Calculated properties

HSE gives the Pt-Li pair (Pt_Si–Li_i) in elemental silicon (Si) (lowest-energy configuration for each charge state) (remark: the spin is unsure) a transition level above valence band (+1/0) of 0.51 eV, a pressure coefficient of the transition level's height above the valence band (+1/0) of 3 meV/GPa and a pressure coefficient of the transition level's depth below the conduction band (+1/0) of -21 meV/GPa.
G0W0@ωB97X-D3(BJ)//ωB97X-D3(BJ) predicts that gaseous HfF(NH2) (name: amidofluorohafnium) (remark: not checked against measurements; the spin-orbit correction may lower a closed shell slightly too much) has a binding energy of occupied level 1 (counted from the highest, with levels of like energy grouped) of 7.0 eV, a binding energy of occupied level 2 (counted from the highest, with levels of like energy grouped) of 10.6 eV, a binding energy of occupied level 3 (counted from the highest, with levels of like energy grouped) of 13.6 eV, a binding energy of occupied level 4 (counted from the highest, with levels of like energy grouped) of 14.8 eV, a binding energy of occupied level 5 (counted from the highest, with levels of like energy grouped) of 15.3 eV and a binding energy of occupied level 6 (counted from the highest, with levels of like energy grouped) of 16.9 eV.
r²SCAN predicts that an H atom (of a hydroxyl; nearest O at 0.968 and 2.60 Å; its O has Zn at 2.05 Å (which has 5 O), In at 2.26 Å (6 O), In at 2.27 Å (6 O)) at interstitial H (charge +1; as a hydroxyl; nearest metals Zn at 2.5 Å, In at 2.7 Å, In at 2.8 Å, In at 2.8 Å and In at 3.4 Å) in amorphous indium gallium zinc oxide with an atomic ratio of In:Ga:Zn = 10:1:1 (remark: such values missed their lab check, which had only other elements; a learned potential made the glass) has a quadrupole coupling C_Q of ²H of 0.298 MHz and a field-gradient asymmetry η of 0.03.
LDA gives polar orthorhombic (Pca21) HfO2 with Si on 3.12% of the cation sites and Ti on 3.12% of the cation sites (stress-free, one quasi-random Hf30SiTiO64 cell, uniform polarization reversal through the tetragonal structure) (remark: the same calculation in r2SCAN+rVV10 missed its lab check; the tetragonal structure is distorted; real films switch at far lower fields) an intrinsic coercive field from the path's steepest slope (forward) of 11.8 MV/cm and an intrinsic coercive field from the path's steepest slope (backward) of 15.8 MV/cm.